Simulation summary

EAM (force field) run on MgAgCu2 intermetallic [I4/mmm] (remark: without LO-TO splitting) finished: highest zone-center phonon = 312 cm-1
DFT-r2SCAN run on Au4 Fr4 S1 Se3 [Imm2] (remark: without LO-TO splitting) finished: highest zone-center phonon = 324 cm-1